First-principles data

HSE06 gives PtCo2K2O6 (space group C2/m) a computed energy band gap of 3.93 eV.
r²SCAN+rVV10 gives HgAg2I4 (space group I-4) an EFG Vzz (I) of 30.6 ×10²¹ V/m², a (Vxx − Vyy)/Vzz at the I site of 0.74, an I quadrupolar coupling magnitude of 509 MHz and a position of the highest-frequency peak in the iodine NQR spectrum of 140 MHz.
r²SCAN predicts that Sc2P (space group Pnma) has an average volume per atom of 18.6 A^3/atom.
r²SCAN gives Pt3ZnB (space group C2/m) a ΔEf of -0.39 eV per atom.
r²SCAN gives La2MnNi3P4 (space group P-4m2) an average volume per atom of 16.0 A^3/atom.
r²SCAN gives PtNi4Y (space group Cmmm) a shear modulus G of 80.5 GPa, a Young's modulus of elasticity of 209 GPa, a Poisson's ratio ν of 0.30, a D_calc of 10.1 g cm⁻³, a modulus of hydrostatic compression of 174 GPa and an AU of 0.12.
r²SCAN gives Zn2PbCs3F9 (space group P-3m1) a ΔE(VB1–VB2) of 1.29 eV.
r²SCAN gives SrPtZn6 (space group P4/mmm) an optical reflectivity R at 450 nm of 62 %, an optical reflectivity R at 550 nm of 76 %, an optical reflectivity R at 633 nm of 78 % and an optical reflectivity R at 650 nm of 78 %.
r²SCAN predicts that Mg4In15Ga (space group P4/mmm) has an unscreened free-carrier plasma energy ħω_p of 7.22 eV, a minimum principal-axis bare plasma energy ħω_p,min of 6.63 eV, a position of the lowest plasmon resonance of 11.36 eV, a −ε1/ε2 at 633 nm of 3.0, an absorptance averaged over the solar spectrum in the opaque limit of 9 % and a visible light transmittance of a 10 nm film of 15 %.
r²SCAN predicts that CdBi2Ba3O9 (space group P-3m1) has an average partial charge on barium by Bader partitioning of 1.61 e, an average partial charge on bismuth by Bader partitioning of 2.56 e, an average partial charge on cadmium by Bader partitioning of 1.40 e and an average partial charge on oxygen by Bader partitioning of -1.26 e.
r²SCAN+rVV10 gives SnGa2Te (space group I-42d) an incompressibility of 47 GPa.
r²SCAN predicts that Y7Pt2Se2 (space group Imm2) has an incompressibility of 69 GPa.
r²SCAN+rVV10 gives C4H9B5La2O15 (space group Cc) a shear modulus G of 28.4 GPa, a Young's modulus of elasticity of 71.9 GPa, a Poisson's ratio ν of 0.26, a D_calc of 3.04 g cm⁻³, a modulus of hydrostatic compression of 48.5 GPa and an AU of 1.2.
r²SCAN predicts that Sn3Zr2Y4N3 (space group C2/c) has an average partial charge on yttrium by Bader partitioning of 1.62 e, an average partial charge on zirconium by Bader partitioning of 1.53 e, an average partial charge on tin by Bader partitioning of -1.16 e and an average partial charge on nitrogen by Bader partitioning of -2.02 e.
r²SCAN gives HfTa6Sn6 (space group P6/mmm) a shear modulus G of 85.7 GPa, a Young's modulus of elasticity of 211 GPa, a Poisson's ratio ν of 0.23, a D_calc of 12.2 g cm⁻³, a modulus of hydrostatic compression of 128 GPa and an AU of 0.13.
r²SCAN gives GaRu2La5 (space group I4/mcm) an average partial charge on lanthanum by Bader partitioning of 1.01 e, an average partial charge on ruthenium by Bader partitioning of -1.65 e and an average partial charge on gallium by Bader partitioning of -1.77 e.